DFT results

| formula | space group | case | functional | remark | result |
|---|---|---|---|---|---|
| InAlSe₃ | Cc | - | GGA-PBEsol | - | hole mass (harmonic mean over directions) 0.341 m_e; shear modulus (Hill average) 16.25 GPa; Young's modulus (Hill average) 41.01 GPa; highest zone-centre vibration of the computed cell 389.0 cm⁻¹; Poisson's ratio (Hill average) 0.262; longitudinal speed of sound in a polycrystal 3.259 km/s |
| CdSnAt4 | P21/m | - | rVV10 | - | hole mass (harmonic mean over directions) 0.669 m_e; shear modulus (Hill average) 7.43 GPa; Young's modulus (Hill average) 19.70 GPa; highest zone-centre vibration of the computed cell 130.1 cm⁻¹; energy of mixing from CdAt2 and SnAt2 in the R-3m structure 7.613 meV/atom; Poisson's ratio (Hill average) 0.325 |
| Li₁₂As₂BiP | Imm2 | - | GGA-PBEsol | doubtful: the gap is so narrow that the bands may be inverted | hole mass (harmonic mean over directions) 0.386 m_e |
| Fr₅HF₄ | I4/m | - | HSE | doubtful | hole mass (harmonic mean over directions) 1.403 m_e |
| MgZn₂SnSe₄ | I4̄2m | - | HSE | - | hole mass (harmonic mean over directions) 0.683 m_e |
| Pd5O8 | F-43m | - | WC | doubtful: the gap is so narrow that the bands may be inverted | hole mass (harmonic mean over directions) 2.809 m_e |
| Au₄Mg₂SiGeS₆Se₂ | Cm | - | DFT-LDA | - | hole mass (harmonic mean over directions) 0.448 m_e |
| SnBiSbTe₄ | P2/m | atomically thin sheet, layer count 1 | rVV10 | doubtful | hole mass (harmonic mean over directions) 0.414 m_e |
| CoTeMoO₆ | P2₁2₁2 | - | rVV10 | not the ground state; doubtful | hole mass (harmonic mean over directions) 7.839 m_e |
| NaRhS₂ | P3̄m1 | - | mTASK | - | hole mass (harmonic mean over directions) 1.246 m_e |
| BiSF | Pnma | atomically thin sheet, 2-layer | r2SCAN+D3(BJ) | - | hole mass (harmonic mean over directions) 2.075 m_e |
| MgHgS₂ | Cm | - | r²SCAN | - | hole mass (harmonic mean over directions) 0.482 m_e |
| RbKAgAs | P21/m | - | vdW-DF | doubtful | hole mass (harmonic mean over directions) 2.989 m_e |
| TiSnPtS₆ | R3 | atomically thin sheet, 4-layer | rVV10 | - | hole mass (harmonic mean over directions) 2.673 m_e |
| PbCd3Se4 | I-42m | - | GGA-PBEsol | - | hole mass (harmonic mean over directions) 0.820 m_e; shear modulus (Hill average) 5.92 GPa; Young's modulus (Hill average) 17.03 GPa; elastic constant C11 55.46 GPa; elastic constant C12 42.86 GPa; elastic constant C13 42.51 GPa |
| Ge₂SSe | Pmc2₁ | atomically thin sheet, layer count 1 | DFT-LDA | - | hole mass (harmonic mean over directions) 0.141 m_e |
| ZrCuGaSe₃ | Cmcm | - | GGA-PBEsol | doubtful | hole mass (harmonic mean over directions) 0.327 m_e |
| La₂Ga₂Te₂SeS | Pm | - | r²SCAN | - | hole mass (harmonic mean over directions) 0.349 m_e; shear modulus (Hill average) 29.34 GPa; Young's modulus (Hill average) 73.28 GPa; energy of mixing from LaGaTeSe and LaGaTeS in the Pm structure 3.494 meV/atom; Poisson's ratio (Hill average) 0.249; longitudinal speed of sound in a polycrystal 3.809 km/s |
| BaMgBiH | P3m1 | - | GGA-PBEsol | - | hole mass (harmonic mean over directions) 0.382 m_e; shear modulus (Hill average) 23.45 GPa; Young's modulus (Hill average) 56.86 GPa; elastic constant C11 82.54 GPa; elastic constant C12 27.34 GPa |
| Cd₂ZnS₂Te | Imm2 | - | r²SCAN | doubtful | hole mass (harmonic mean over directions) 0.298 m_e |
| Sn₂BO₃Cl | P321 | - | MGGAC | - | hole mass (harmonic mean over directions) 0.991 m_e |
| cubic LaAlO3 | Pm-3m | - | HISS | - | hole mass (harmonic mean over directions) 0.832 m_e |
| MgCdZnSeS₂ | C2 | - | GGA-PBEsol | - | hole mass (harmonic mean over directions) 0.411 m_e; shear modulus (Hill average) 20.19 GPa; Young's modulus (Hill average) 54.59 GPa; highest zone-centre vibration of the computed cell 355.8 cm⁻¹; energy of mixing from MgCdZnS3 and MgCdZnSe3 in the Imm2 structure 0.856 meV/atom; Poisson's ratio (Hill average) 0.352 |
| Tl₂O | R3̄m | atomically thin sheet, 2-layer | r2SCAN+rVV10 | - | hole mass (harmonic mean over directions) 0.597 m_e |
| CsK₂InBr₄ | I4/mmm | - | r²SCAN | - | hole mass (harmonic mean over directions) 0.511 m_e; shear modulus (Hill average) 6.51 GPa; Young's modulus (Hill average) 17.11 GPa; elastic constant C11 35.31 GPa; elastic constant C12 4.54 GPa; elastic constant C13 5.27 GPa |
| Cs₃Na₅Te₈ | Cm | - | SG4 | doubtful: the cells may differ in a second way, such as a distortion that only some of them made, so their differences needn't come from the stated change | hole mass (harmonic mean over directions) 0.574 m_e |
| Ag₂Ga₂SSe₃ | C2 | - | BEEF-vdW | - | hole mass (harmonic mean over directions) 0.253 m_e; median energy of the optical transitions 4.524 eV |
| W₂S₃Te | C2/m | atomically thin sheet, 4-layer | r2SCAN+SOC | - | hole mass (harmonic mean over directions) 0.677 m_e |
| CsRb₃Ca₂H₈ | Amm2 | - | GGA-PBEsol | - | hole mass (harmonic mean over directions) 1.186 m_e; energy of mixing from Cs2CaH4 and Rb2CaH4 in the I4/mmm structure 2.344 meV/atom |
| Mg2Cd2TeS3 | Cm | - | HSE | doubtful | hole mass (harmonic mean over directions) 0.475 m_e |
| Li₂AlGaTe₂Se₂ | P1 | - | GGA-PBEsol | - | hole mass (harmonic mean over directions) 0.444 m_e; energy of mixing from Li2AlGaTe4 and Li2AlGaSe4 in the Pc structure 9.765 meV/atom |
| Cu2SiS3 | Imm2 | - | DFT-LDA | doubtful: the gap is so narrow that the bands may be inverted | hole mass (harmonic mean over directions) 1.150 m_e |